LaTaN2O (space group Pmc21), (110) surface, 9.9 Å film; HSE06; electron affinity 3.29 eV
CdSn2S3 (space group Imm2), 2D sheet, thickness 1 layer; LDA; electron affinity 3.75 eV
MgLaNO (space group Pca21), (100) surface, 11.4 Å film; r2SCAN+D3(BJ)-ATM; electron affinity 1.69 eV
SrSnF6(001) slab (space group Fm-3m), 13.1 Å thick film; LDA; electron affinity 4.21 eV
Zr3Se4Te2, sheet; TASK; electron affinity 4.67 eV
YBiO3 (space group R-3), (0001) surface, 9.8 Å film; PBEsol; electron affinity 3.59 eV
Cd5Se4Te (space group I-4), (100) surface, 19.5 Å film; HSE06; electron affinity 4.69 eV
K2MnGeF6 (space group R-3), (10-10) surface, 3.5 Å film; r2SCAN; electron affinity 1.72 eV
Pb5S2SeTe2(010) slab (space group C2/m), 8.7 Å thick film; HISS; electron affinity 3.40 eV
MgHg2Zn2Se5(100) slab (space group I-4m2), 8.3 Å thick film; MS-B86bl; electron affinity 4.08 eV
TiGeTe4 (space group Cmc21), sheet, 2 layers; BEEF-vdW; electron affinity 4.41 eV
Zr2N2Te(11-20) slab (space group P6_3/mmc), 7.3 Å thick film; PBEsol; electron affinity 4.37 eV
HfSSe (space group C2/c), 2D sheet, thickness 1 layer; rev-vdW-DF2; electron affinity 5.21 eV
tetragonal CsAgCl2(100) slab, 12.4 Å thick film; PBEsol; electron affinity 2.91 eV
ZnHfN2(11-20) slab (space group P3m1), 6.5 Å thick film; r2SCAN+rVV10; electron affinity 2.19 eV
Ag2TeCl6 (space group R-3), 2D sheet, thickness 1 layer; HSE06+D3(BJ); electron affinity 4.33 eV
SrZnO2(11-20) slab (space group R-3m), 7.6 Å thick film; r2SCAN; electron affinity 2.13 eV
Li2ZrO3(100) slab (space group Cmmm), 10.5 Å thick film; r2SCAN; electron affinity 2.16 eV
AlBiSe, sheet; BEEF-vdW; electron affinity 3.38 eV
SnGeS2Se2 (space group Cm), 2D sheet, 4L; LDA (remark: doubtful); electron affinity 5.43 eV
Li2PbO3(010) slab (space group C2/c), 4.6 Å thick film; PBEsol; electron affinity 4.33 eV
InGeTe3 (space group P-31m), 2D sheet, 2L; HSE06+D3(BJ); electron affinity 4.29 eV
AgZn2BO4 (space group I-42m), (100) surface, 9.5 Å film; HSE03; electron affinity 5.25 eV
CdNiF4, (010) film, about 10 Å thick ({110} on the underlying tetragonal axes), with H for the outermost F; r2SCAN (remark: doubtful); electron affinity 4.33 eV
InAl2N3(010) slab (space group Imm2), 14.6 Å thick film; HSE06; electron affinity 3.81 eV
CoOsF6(11-20) slab (space group R-3), 5.2 Å thick film; r2SCAN; electron affinity 6.18 eV
SnSSe (space group C2/c), 2D sheet, thickness 1 layer; LDA; electron affinity 5.45 eV
Y2BiSbO8 (space group Cmmm), (010) surface, 10.8 Å film; PBEsol; electron affinity 6.66 eV
Mg2MnI6, 2D sheet; r2SCAN; electron affinity 3.46 eV
Mg2Ga2S5 (space group P-3m1), 2D sheet, 2L; r2SCAN+D3(BJ); electron affinity 3.82 eV
Ge5Si(010) slab (space group P2_1/m), 6.0 Å film with H-terminated surfaces; PBEsol; electron affinity 3.27 eV
GaAl4As5(100) slab (space group I-4m2), 8.0 Å thick film; LDA; electron affinity 4.41 eV